DFT results

tetragonal Zn2SiTe4 in I-4 by HSEsol -> calculated smallest direct band-gap energy Eg,dir 1.79 eV, calculated fundamental gap including spin–orbit effects 1.28 eV, density 5.55 g/cm³, decomposition energy (negative if stable) 17 meV atom⁻¹